Simulation summary

## N* on clean Ta(110), θ = 0.81 nm⁻²
rev-vdW-DF2 results
shortest interfacial N-Ta bond, adsorbate N to substrate Ta: 2.02 Å

## HNEt2 adsorbed on bare cubic TaN(100), distorted, coverage 0.65 per nm², intact
r²SCAN+rVV10 results
remark: the thin slab distorts; the surface is metastable, as it has a lower form
shortest interfacial N-Ta bond, adsorbate N to substrate Ta: 2.37 Å
largest change in carbon-nitrogen bond length on adsorption: 0.034 Å
largest change in carbon-hydrogen bond length on adsorption: -0.015 Å